First-principles data

Within HSE06+D3, YOBr (space group R-3m) (on the lattice of YOCl) is found to have a calculated direct band gap of 5.517 eV.

Within rev-vdW-DF2, SnZnTe<sub>2</sub> (space group R3m) (remark: doubtful: the gap is so narrow that the bands may be crossed or inverted) is found to have a calculated direct band gap of 0.507 eV.

Within HSE, PbMgO2 (space group Pnma) (at 8 GPa) is found to have a calculated direct band gap of 2.854 eV.

Li<sub>2</sub>HgSnSeTe<sub>3</sub> (space group Cm) (+2.4% uniaxial strain along [010]) was studied in HSE, where its calculated direct band gap equals 1.140 eV, its strain-induced change in total energy equals 2.392 meV atom⁻¹ and its applied uniaxial stress (σ > 0 for tension) equals 1.022 GPa.

Mg3ZnSi2O8 (space group R-3m) (on the lattice of Mg3ZnGe2O8) was studied in DD-RSH-CAM+SOC, where its calculated direct band gap equals 7.372 eV.

Within HSE, WGe<sub>2</sub> (space group P6<sub>2</sub>22) (on the lattice of CrGe2) (remark: doubtful: the gap is so narrow that the bands may be crossed or inverted) is found to have a calculated direct band gap of 0.755 eV.

Within r2SCAN+D4, Ca<sub>2</sub>Zn<sub>2</sub>O<sub>2</sub>SeTe (space group P3m1) is found to have a calculated direct band gap of 1.411 eV.

Within GGA-PBEsol, Cs<sub>2</sub>NaSbBr<sub>6</sub> (space group Fm-3m) is found to have a calculated direct band gap of 2.616 eV.

Within HISS, TlSbCl<sub>6</sub> (space group C2/m) is found to have a calculated direct band gap of 3.453 eV.

Within PBE0, CF5NS2 (space group P-1) (at 1 GPa) is found to have a calculated direct band gap of 5.276 eV.

Within DD-r2SCANH, ZnSiN<sub>2</sub> (space group R-3m) (+1.5% uniaxial strain along [0001]) is found to have a calculated direct band gap of 4.567 eV.

Sr<sub>3</sub>STe<sub>2</sub> (space group P-3m1) (on the lattice of Ba3STe2) was studied in DFT-LDA, where its calculated direct band gap equals 1.962 eV.